DFT results

clean Ru(0001) surface, surface Ru atom (bonded to 9 Ru, and to O of the adsorbate; level with the adsorbate-free surface's top heavy atom) beside intact adsorbed tBuOH, θ = 0.99 nm⁻²; r²SCAN on r²SCAN+rVV10 geometries; Bader charge of Ru (ground state): 0.12 e; Bader charge of Ru (with the core hole, counting its charge): -0.17 e
Ru_i in amorphous MgAl2O4, total cell charge 0, mean over cells of the lowest-energy site; DFT (r2SCAN) (remark: a learned potential made the glass); Bader charge of Ru: -0.27 e; net spin moment: 0.0 μB
NbSi2 [P6_222, #180], Ru diffusing interstitially; DFT (r2SCAN); Bader charge of Ru (in the lowest state): -2.36 e; magnetic moment of Ru (in the lowest state): 0 μB; relaxation volume (in the lowest state): 21.2 Å³; shortest Ru-Si distance (in the lowest state): 2.21 Å; shortest Ru-Nb distance (in the lowest state): 2.73 Å
Ta5N6 [P63/mcm], Ru on Ta's site, the lowest of the inequivalent sites; DFT (r2SCAN); Bader charge of Ru: 0.99 e; magnetic moment of Ru: 0 μB; relaxation volume: -0.6 Å³; shortest Ru-N distance: 2.15 Å